Simulation summary

Task: estimate the r2SCAN result for tetragonal B2Co9Ge4 (space group I-42m).
Answer: shear modulus 94 GPa and Young's modulus 245 GPa

Q: What does r2SCAN+rVV10 give for LiGdHg7Cd7Te8Se8 (space group P1)?
A: The density is 6.70 g/cm³, the energy above competing phases is 83 meV/atom and the cohesive energy is 2.47 eV/atom.

Q: What does r2SCAN give for the (010) surface plane of monoclinic CdCu2S3SiTe (space group Cm)?
A: The surface energy is 0.48 J/m².

Q: What does r2SCAN give for hexagonal InNi2Sb (space group P-6m2)?
A: The shear modulus is 52 GPa and the Young's modulus is 137 GPa.